DFT results

Fe$_2$O$_4$Sr [Imma]
functional: rigid-ion Morse (force field)
remark: doubtful: it relaxed to a cell whose proportions differ from the given one's by over 8%
Voigt–Reuss–Hill shear modulus: 36.06 GPa
E$_{VRH}$: 99.88 GPa
ν (Hill average): 0.385
longitudinal wave velocity of the polycrystalline aggregate: 6.168 km s⁻¹
transverse acoustic velocity v$_T$ in polycrystalline form: 2.666 km s⁻¹
Debye temperature from elastic constants: 388.3 K

Al$_2$Ir$_2$NiRu$_3$ [P4/mmm]
functional: PET-OMat-S (machine-learned potential)
Voigt–Reuss–Hill shear modulus: 134.8 GPa
E$_{VRH}$: 339.2 GPa
elastic stiffness constant C$_{11}$: 448.9 GPa
elastic stiffness constant C$_{12}$: 109.1 GPa
elastic stiffness constant C$_{13}$: 178.8 GPa
elastic stiffness constant C$_{33}$: 292.6 GPa

BaCu$_3$O$_5$Sr [C2/m], C2/m-type order, 100% pairs of dissimilar atoms
functional: SevenNet-l3i5 (machine-learned potential)
Voigt–Reuss–Hill shear modulus: 42.72 GPa
E$_{VRH}$: 110.9 GPa
frequency of the highest optical mode at Γ in the computed cell: 534.5 cm^-1
total energy with respect to the Amm2-ordered phase: 2.452 meV per atom
ν (Hill average): 0.298
longitudinal wave velocity of the polycrystalline aggregate: 5.128 km s⁻¹

Bi$_3$Cu$_2$PSi$_2$ [C2]
functional: PET-MAD-S 1.6 (machine-learned potential)
Voigt–Reuss–Hill shear modulus: 14.78 GPa
E$_{VRH}$: 40.62 GPa
ν (Hill average): 0.374
longitudinal wave velocity of the polycrystalline aggregate: 3.259 km s⁻¹
transverse acoustic velocity v$_T$ in polycrystalline form: 1.461 km s⁻¹
Debye temperature from elastic constants: 167.3 K

Fe$_4$MnNi$_3$ [C2]
functional: PET-OMat-S (machine-learned potential)
Voigt–Reuss–Hill shear modulus: 76.80 GPa
E$_{VRH}$: 159.9 GPa
ν (Hill average): 0.041
longitudinal wave velocity of the polycrystalline aggregate: 4.330 km s⁻¹
transverse acoustic velocity v$_T$ in polycrystalline form: 2.995 km s⁻¹
Debye temperature from elastic constants: 435.9 K

Ir$_4$La$_2$NOSi$_4$ [P4/mmm]
functional: MACE-MPA-0 (machine-learned potential)
Voigt–Reuss–Hill shear modulus: 70.41 GPa
E$_{VRH}$: 186.5 GPa
elastic stiffness constant C$_{11}$: 254.5 GPa
elastic stiffness constant C$_{12}$: 126.5 GPa
elastic stiffness constant C$_{13}$: 134.3 GPa
elastic stiffness constant C$_{33}$: 300.0 GPa

Cl$_5$Cs$_3$Mn [I4/mcm]
functional: PBEsol
Voigt–Reuss–Hill shear modulus: 7.28 GPa
E$_{VRH}$: 18.42 GPa
elastic stiffness constant C$_{11}$: 18.76 GPa
elastic stiffness constant C$_{12}$: 8.24 GPa
elastic stiffness constant C$_{13}$: 10.79 GPa
elastic stiffness constant C$_{33}$: 21.57 GPa

O$_3$PSr [I4/mmm]
functional: PBEsol
Voigt–Reuss–Hill shear modulus: 57.00 GPa
E$_{VRH}$: 154.3 GPa
median of the energy distribution of optical transitions: 6.908 eV
ν (Hill average): 0.354

Co$_3$Pd$_5$ [P4/mmm]
functional: PBEsol
Voigt–Reuss–Hill shear modulus: 91.04 GPa
E$_{VRH}$: 238.5 GPa
elastic stiffness constant C$_{11}$: 361.6 GPa
elastic stiffness constant C$_{12}$: 97.78 GPa
elastic stiffness constant C$_{13}$: 169.9 GPa
elastic stiffness constant C$_{33}$: 283.8 GPa

Hf2Co3Ga [R-3m]
functional: MACE-MPA-0 (machine-learned potential)
Voigt–Reuss–Hill shear modulus: 65.29 GPa
E$_{VRH}$: 174.4 GPa
elastic stiffness constant C$_{11}$: 288.4 GPa
elastic stiffness constant C$_{12}$: 112.4 GPa
elastic stiffness constant C$_{13}$: 137.6 GPa
elastic stiffness constant C$_{33}$: 239.3 GPa

LaScSe$_3$ [P2$_1$/m]
functional: SevenNet-l3i5 (machine-learned potential)
Voigt–Reuss–Hill shear modulus: 20.20 GPa
E$_{VRH}$: 52.34 GPa
ν (Hill average): 0.296
longitudinal wave velocity of the polycrystalline aggregate: 3.707 km s⁻¹
transverse acoustic velocity v$_T$ in polycrystalline form: 1.996 km s⁻¹
Debye temperature from elastic constants: 219.6 K

B$_2$LaRe$_2$ [I4/mmm]
functional: PET-OMat-S (machine-learned potential)
Voigt–Reuss–Hill shear modulus: 38.40 GPa
E$_{VRH}$: 102.5 GPa
elastic stiffness constant C$_{11}$: 270.0 GPa
elastic stiffness constant C$_{12}$: 45.96 GPa
elastic stiffness constant C$_{13}$: 43.18 GPa
elastic stiffness constant C$_{33}$: 154.0 GPa

C$_3$Lu$_2$N$_6$ [C2/m]
functional: PET-MAD-S 1.6 (machine-learned potential)
Voigt–Reuss–Hill shear modulus: 47.15 GPa
E$_{VRH}$: 123.3 GPa
ν (Hill average): 0.307
longitudinal wave velocity of the polycrystalline aggregate: 5.386 km s⁻¹
transverse acoustic velocity v$_T$ in polycrystalline form: 2.840 km s⁻¹
Debye temperature from elastic constants: 411.3 K

Mo3Hf2Ta3C8 [P2/m]
functional: MACE-MPA-0 (machine-learned potential)
Voigt–Reuss–Hill shear modulus: 194.8 GPa
E$_{VRH}$: 491.2 GPa
ν (Hill average): 0.261
longitudinal wave velocity of the polycrystalline aggregate: 7.103 km s⁻¹
transverse acoustic velocity v$_T$ in polycrystalline form: 4.041 km s⁻¹
Debye temperature from elastic constants: 598.3 K

AlSbSc$_2$ [Cmcm], constrained to the Sc$_2$SnSb lattice
functional: MACE-MPA-0 (machine-learned potential)
Voigt–Reuss–Hill shear modulus: 31.87 GPa
E$_{VRH}$: 79.49 GPa
ν (Hill average): 0.247
longitudinal wave velocity of the polycrystalline aggregate: 4.862 km s⁻¹
transverse acoustic velocity v$_T$ in polycrystalline form: 2.818 km s⁻¹
Debye temperature from elastic constants: 319.8 K

CuMgSe$_2$ [Cmc2$_1$]
functional: PET-OMat-S (machine-learned potential)
Voigt–Reuss–Hill shear modulus: 10.55 GPa
E$_{VRH}$: 29.66 GPa
ν (Hill average): 0.405
longitudinal wave velocity of the polycrystalline aggregate: 3.806 km s⁻¹
transverse acoustic velocity v$_T$ in polycrystalline form: 1.518 km s⁻¹
Debye temperature from elastic constants: 181.9 K

Al$_5$As$_6$In$_2$Sb [R3m]
functional: PET-MAD-S 1.6 (machine-learned potential)
Voigt–Reuss–Hill shear modulus: 32.61 GPa
E$_{VRH}$: 83.19 GPa
elastic stiffness constant C$_{11}$: 108.5 GPa
elastic stiffness constant C$_{12}$: 39.50 GPa
elastic stiffness constant C$_{13}$: 33.63 GPa
elastic stiffness constant C$_{33}$: 125.7 GPa

CuH$_3$K [I4/mmm], constrained to the KAuH$_3$ lattice
functional: PBEsol
Voigt–Reuss–Hill shear modulus: 9.25 GPa
E$_{VRH}$: 19.76 GPa
elastic stiffness constant C$_{11}$: 21.93 GPa
elastic stiffness constant C$_{12}$: -6.98 GPa
elastic stiffness constant C$_{13}$: 4.91 GPa

NaBi2S3F [P21/m]
functional: PET-MAD-S 1.6 (machine-learned potential)
Voigt–Reuss–Hill shear modulus: 18.50 GPa
E$_{VRH}$: 47.48 GPa
ν (Hill average): 0.283
longitudinal wave velocity of the polycrystalline aggregate: 3.278 km s⁻¹
transverse acoustic velocity v$_T$ in polycrystalline form: 1.802 km s⁻¹
Debye temperature from elastic constants: 209.8 K

CuLa [P6$_3$/mmc]
functional: SevenNet-l3i5 (machine-learned potential)
remark: doubtful: it relaxed to a cell whose proportions differ from the given one's by over 8%
Voigt–Reuss–Hill shear modulus: 11.77 GPa
E$_{VRH}$: 32.48 GPa
elastic stiffness constant C$_{11}$: 65.99 GPa
elastic stiffness constant C$_{12}$: 44.51 GPa
elastic stiffness constant C$_{13}$: 32.63 GPa
elastic stiffness constant C$_{33}$: 59.30 GPa

CuZnScSe3 [Cm]
functional: MACE-MPA-0 (machine-learned potential)
Voigt–Reuss–Hill shear modulus: 11.26 GPa
E$_{VRH}$: 31.37 GPa
ν (Hill average): 0.393
longitudinal wave velocity of the polycrystalline aggregate: 3.692 km s⁻¹
transverse acoustic velocity v$_T$ in polycrystalline form: 1.548 km s⁻¹
Debye temperature from elastic constants: 180.2 K

EuCu2Al [R-3m]
functional: SevenNet-l3i5 (machine-learned potential)
Voigt–Reuss–Hill shear modulus: 27.62 GPa
E$_{VRH}$: 71.85 GPa
elastic stiffness constant C$_{11}$: 120.9 GPa
elastic stiffness constant C$_{12}$: 52.29 GPa
elastic stiffness constant C$_{13}$: 34.43 GPa
elastic stiffness constant C$_{33}$: 77.04 GPa

NbP$_2$Si$_2$Ta [Pm]
functional: PBEsol
remark: doubtful: the cell's symmetry or starting geometry may have kept it from a lower structure
Voigt–Reuss–Hill shear modulus: 60.22 GPa
E$_{VRH}$: 158.5 GPa

LaMoO$_4$ [C2/c]
functional: MACE-MPA-0 (machine-learned potential)
Voigt–Reuss–Hill shear modulus: 39.16 GPa
E$_{VRH}$: 105.5 GPa
ν (Hill average): 0.347
longitudinal wave velocity of the polycrystalline aggregate: 5.363 km s⁻¹
transverse acoustic velocity v$_T$ in polycrystalline form: 2.593 km s⁻¹
Debye temperature from elastic constants: 358.3 K